Within GGA-PBEsol, In3Al2BN6 in P31m (remark: doubtful: it includes the strain energy of another functional's geometry) is found to have an InAlN2–InBN2 mixing energy (P3m1 endmembers as reference) of -7.655 meV/atom.